Computed values

crystal; symmetry; theory; formation energy [eV/atom]; lab value
rock salt YBi; Fm-3m; r²SCAN+rVV10; -1.14; formation enthalpy = -44 kcal/mol (NaCl type)
C6H8Cu2I2N2; P-1; r²SCAN+rVV10; -0.10; -